Computed values

Task: estimate the r2SCAN+rVV10 result for SrCu2F8 in C2/m.
Answer: electron occupation of the 3d subshell per copper atom 8.8, occupied Cu 3d band center relative to the valence band maximum -2.57 eV, electron occupation of the 2p subshell per fluorine atom 5.6 and occupied F 2p band center relative to the valence band maximum -2.59 eV

Task: estimate the DFT-r2SCAN result for LaNi2SnGe in P4/nmm.
Answer: electron occupation of the 4p subshell per germanium atom 3.1 and DOS-weighted average of E − E_F over occupied Ge 4p states -3.04 eV

Q: What does r2SCAN+rVV10 give for C20H14F4O4 in P-1?
A: The electron occupation of the 2p subshell per fluorine atom is 5.3 and the occupied F 2p band center relative to the valence band maximum is -5.73 eV.

Q: What does DFT-r2SCAN give for RbY(SO4)2 in P-3?
A: The electron occupation of the 4p subshell per rubidium atom is 6.0, the occupied Rb 4p band center relative to the valence band maximum is -7.88 eV, the electron occupation of the 4d subshell per yttrium atom is 1.1, the occupied Y 4d band center relative to the valence band maximum is -4.03 eV, the electron occupation of the 3p subshell per sulfur atom is 1.2 and the occupied S 3p band center relative to the valence band maximum is -5.87 eV.

Q: What does DFT-r2SCAN give for BaLa2In2 in P4/mbm?
A: The electron occupation of the 5p subshell per barium atom is 5.9, the DOS-weighted average of E − E_F over occupied Ba 5p states is -14.55 eV, the electron occupation of the 5d subshell per lanthanum atom is 2.3, the DOS-weighted average of E − E_F over occupied La 5d states is -1.59 eV, the electron occupation of the 4f subshell per lanthanum atom is 0.2 and the DOS-weighted average of E − E_F over occupied La 4f states is -0.76 eV.

Q: What does r2SCAN+U give for Mg3NiO4 in Cmmm?
A: The electron occupation of the 3d subshell per nickel atom is 8.2, the occupied Ni 3d band center relative to the valence band maximum is -2.61 eV, the electron occupation of the 2p subshell per oxygen atom is 5.5 and the occupied O 2p band center relative to the valence band maximum is -2.60 eV.

Q: What does DFT-r2SCAN give for ScMn4Ge6 in I-42m?
A: The electron occupation of the 4p subshell per germanium atom is 2.8 and the DOS-weighted average of E − E_F over occupied Ge 4p states is -3.43 eV.

Q: What does r2SCAN+rVV10 give for SrCeCuTe3 in Cmcm?
A: The electron occupation of the 5d subshell per cerium atom is 1.9, the electron occupation of the 4f subshell per cerium atom is 1.3, the occupied Ce 4f band center relative to the valence band maximum is -0.15 eV, the electron occupation of the 3d subshell per copper atom is 9.8, the occupied Cu 3d band center relative to the valence band maximum is -2.39 eV and the electron occupation of the 5s subshell per tellurium atom is 1.7.

Task: estimate the DFT-r2SCAN result for SrPd2Al3 in P6/mmm.
Answer: electron occupation of the 4d subshell per palladium atom 9.4, DOS-weighted average of E − E_F over occupied Pd 4d states -3.77 eV, electron occupation of the 3p subshell per aluminum atom 2.4 and DOS-weighted average of E − E_F over occupied Al 3p states -3.08 eV

Q: What does DFT-r2SCAN give for Ca4Ag5Si3 in Cm?
A: The electron occupation of the 4d subshell per silver atom is 9.8, the DOS-weighted average of E − E_F over occupied Ag 4d states is -5.35 eV, the electron occupation of the 3p subshell per silicon atom is 3.7 and the DOS-weighted average of E − E_F over occupied Si 3p states is -2.67 eV.

Task: estimate the DFT-r2SCAN result for Li2Au4AlSn in R-3m.
Answer: electron occupation of the 5d subshell per gold atom 9.7, DOS-weighted average of E − E_F over occupied Au 5d states -5.05 eV, electron occupation of the 3p subshell per aluminum atom 2.7, DOS-weighted average of E − E_F over occupied Al 3p states -4.08 eV, electron occupation of the 5s subshell per tin atom 1.6 and DOS-weighted average of E − E_F over occupied Sn 5s states -7.52 eV

Task: estimate the r2SCAN+U result for BaCu(SeO3)2 in P2_1/c.
Answer: electron occupation of the 5p subshell per barium atom 6.0, occupied Ba 5p band center relative to the valence band maximum -10.80 eV, electron occupation of the 3d subshell per copper atom 9.2, occupied Cu 3d band center relative to the valence band maximum -3.45 eV, electron occupation of the 4p subshell per selenium atom 2.2 and occupied Se 4p band center relative to the valence band maximum -5.03 eV